Computed values

We ran transition-state theory on r²SCAN+rVV10 on the reaction Si2H6(g) → SiH3* + SiH3* (dissociative adsorption) at two neighbouring atoms of a step's edge (bare Si and bare Si) on otherwise H-saturated Si(001)(2×1) containing SB steps without rebonding (slab model with a 4.73 nm² lateral cell) (remark: this method missed its lab check on barriers; a spin crossing wasn't calculated; its electronic state is in doubt) and found that its log10 of the gas-surface reaction rate in s⁻¹ per free site at a reactant gas pressure of 1 Torr and 400 °C is -1.2, its log10 of the gas-surface reaction rate in s⁻¹ per free site at a reactant gas pressure of 1 Torr and 600 °C is -0.5, its log10 of the gas-surface reaction rate in s⁻¹ per free site at a reactant gas pressure of 1 Torr and 800 °C is 0.0, its log10 of the gas-surface reaction rate in s⁻¹ per free site at a reactant gas pressure of 1 Torr and 1000 °C is 0.4, its log10 k (s⁻¹) for barrier crossing from the adsorbed state, 400 °C is 6.7 and its log10 k (s⁻¹) for barrier crossing from the adsorbed state, 600 °C is 7.9.

We ran transition-state theory on r²SCAN+rVV10 on the etch step F2(g) → F (on a further Si) + F (on its neighbour Si and a further Ge), with the surface's Si-Ge parted (the first reaction of F2 near the Si-Ge dimer bond of (*Ge)(*GeF)(*Si)SiF) on Si₀.₅Ge₀.₅(100) 2×1 with a single F bonded to each dimer atom (initial bond lengths at one Si site: Si–F 1.59 Å, Si–Si 2.36 Å, Si–Ge 2.39 and 2.47 Å, cell area 1.22 nm²) (remark: this method missed its lab check on barriers; another bond may react more easily; one random arrangement of the alloy) and found that its log10 of the rate of passing over the activation barrier in s⁻¹ per available site, gas reactant at 1 Torr, 250 °C is 4.3, its log10 of the rate of passing over the activation barrier in s⁻¹ per available site, gas reactant at 1 Torr, 600 °C is 3.9, its log10 k (k in s⁻¹) at 25 °C, starting from the adsorbed state is 11.7 and its log10 k (k in s⁻¹) at 250 °C, starting from the adsorbed state is 12.1.

We ran transition-state theory on HSE06-D3(BJ)//r²SCAN+rVV10 on the etch step (*O)3Si(OH) + HF(g) → (*O)2SiF(OH) + *OH (HF breaking the Si-O back bond, with a neighbouring group of the surface as the proton's relay) on α-cristobalite SiO₂(101) with 4.9 Q3 silanols per nm² (periodic surface cell, 1.63 nm² in area) (remark: r2SCAN+rVV10 missed its lab check on barriers; a lower path may exist) and found that its log10 of the rate of passing over the activation barrier in s⁻¹ per available site, gas reactant at 1 Torr, 250 °C is -12.9, its log10 of the rate of passing over the activation barrier in s⁻¹ per available site, gas reactant at 1 Torr, 600 °C is -7.1, its log10 k (k in s⁻¹) at 25 °C, starting from the adsorbed state is -24.3, its log10 k (k in s⁻¹) at 250 °C, starting from the adsorbed state is -8.7 and its log10 k (k in s⁻¹) at 600 °C, starting from the adsorbed state is -0.5.

When the etch step (*C)3SiF + H(g) → (*C)2SiHF + *C• (H• breaking the Si-C back bond, from the Si side) on 4H-SiC(0001), with one F on each top Si atom (0.98 nm² cell) is calculated with transition-state theory on r²SCAN+rVV10 (remark: this method missed its lab check on barriers; a higher saddle may lie on the way; a lower path may exist; on the hexagonally stacked one of this polytype's two terraces; semilocal DFT tends to lower or remove radicals' barriers), the log₁₀[r(1 Torr, 25 °C)/s⁻¹] for reaction from the gas phase (r per free site) is -11.9, the log₁₀[r(1 Torr, 250 °C)/s⁻¹] for reaction from the gas phase (r per free site) is -4.7 and the log₁₀[r(1 Torr, 600 °C)/s⁻¹] for reaction from the gas phase (r per free site) is -0.9.